First-principles data

At the RPBE ΔSCF on r2SCAN+rVV10 geometries level, a surface Ni atom (bonded to 4 Si, and to As of the adsorbate; 0.2 Å above the adsorbate-free surface's top heavy atom) beside intact adsorbed AsH3 on clean (010)-oriented NiSi surface (Pnma convention, b shorter than a and c) (surface coverage 0.89 nm⁻²) (remark: its lab check passed, but had no case like this; the thin slab distorts; the surface is metastable, as it has a lower form; at best metastable, as a reacted form is lower) shows a ΔE_B(Ni 2p3/2) relative to the substrate line of -0.53 eV.